Calculated properties

Calculations on LaO [P4/nmm] with vdW-DF3-opt2 yield a volume per atom of 26.1 Å³ per atom.
With r²SCAN, we obtain for Zr3Nb2Ge3B [P6_3/mcm] a fully quasi-harmonic mean linear thermal expansivity at room temperature computed with r2SCAN of 7.3 ppm/°C and a proportion of the positive part of the thermal expansion coefficient α at room temperature cancelled by phonons with Grüneisen parameter γ < 0, from the r2SCAN functional of 0.0 %.
With r²SCAN+rVV10, we obtain for RaCd2As2 [P-3m1] an effective hole mass m_h* along the direction of largest mass of 1.01 mₑ, a splitting between the top two valence bands at the VBM of 0.16 eV, a minimum CB to CB+1 separation ΔE_min around the CBM of 0.12 eV, a minimum splitting between the top two valence bands near the VBM of 0.06 eV, a larger of the average electron and hole effective masses of 0.25 mₑ and an electron–hole directional contrast of 8.7.
Calculations on Mg2Pt3Al [P4/mmm] with r²SCAN yield a minimum directional plasma frequency of 5.84 eV, a maximum plasma frequency over all directions of 6.22 eV, a root-mean-square Fermi speed ⟨v_F²⟩^(1/2) of 8.76 10⁵ m/s, a resistivity × mean free path (ρλ) of 14.0 10⁻¹⁶ Ω m², a resistivity times electron mean free path along the axis where the product is smallest of 13.7 10⁻¹⁶ Ω m² and a ρλ along the worst axis of 14.6 10⁻¹⁶ Ω m².
Calculations on LiTlHPO3 [P3] with r²SCAN+rVV10 yield a crystallographic density D_x of 4.58 g/cm³, a decomposition energy (negative if stable) of 52 meV/atom and a cohesive energy of 4.39 eV atom⁻¹. In the lab, LiTlHPO3 (monoclinic, C2) shows a density of 4.91 g/cm³ (single crystal).
Calculations on KAcS2 [P6_3/mmc] with HSE yield a calculated bandgap energy of 3.66 eV.
With r²SCAN+rVV10, we obtain for BiBr3 [C2/m] a calculated smallest direct band-gap energy E_g,dir of 3.03 eV.
Calculations on Sc2Pd2Bi [P-3m1] with the learned potential PET-MAD, at its own relaxed structure and not DFT's yield a V (MLIP-relaxed) of 20.58 Å³ per atom, a formation energy of the structure optimised solely with a machine-learnt potential of -0.843 eV atom⁻¹ and a MLIP E_hull (MLIP-relaxed structure) of 84 meV/atom.
With r²SCAN, we obtain for Na3CuO2 [Ibam] a crystallographic density D_x of 3.39 g/cm³, a decomposition energy (negative if stable) of 7 meV/atom and a cohesive energy of 3.37 eV atom⁻¹.
Calculations on HfNI [R-3m] with derived from a calculation of effective masses (r²SCAN on HSE06+D3's structure, without spin-orbit coupling) yield an average in-plane hole effective mass (r2SCAN) of 0.46 mₑ.
Calculations on Cs2TiS3 [Cmcm] with r²SCAN+rVV10 yield a volume per atom of 30.6 Å³ per atom.
With r²SCAN, we obtain for Cs2CaSnO4 [I-4] a magnetic moment per atom of 0.00 μ_B/atom.